transition-state theory on optB88-vdW//r²SCAN+rVV10 (no better than guessing on published processes) predicts that the initial uptake of tricarbonyl(cycloheptatriene)molybdenum after the inhibitor pyridine (100 Pa; a full layer wherever it stays) on clean Mo(110) compared with amorphous SiO2 with an OH density of 4.1 nm⁻² (precursor pressure of 10 Pa) (remark: r2SCAN+rVV10 missed its lab check on sticking probabilities; first steps on ideal surfaces, not a film's selectivity; one patch of a glass that a learned potential made; the limits are for a further step that takes 1 s or no time; the slab has a lower form; this approach missed its lab check on selectivity; uptake on Mo(110) is rough; uptake on SiO2 may be too low) has a minimum log10 ratio of the uptake rate on Mo(110) to that on SiO2 at 150 °C of -39.7, a minimum log10 ratio of the uptake rate on Mo(110) to that on SiO2 at 250 °C of -30.7, a minimum log10 ratio of the uptake rate on Mo(110) to that on SiO2 at 350 °C of -26.1, an upper limit of log10(R_Mo(110)/R_SiO2) for uptake at 150 °C of -36.0, an upper limit of log10(R_Mo(110)/R_SiO2) for uptake at 250 °C of -27.1 and an upper limit of log10(R_Mo(110)/R_SiO2) for uptake at 350 °C of -21.0.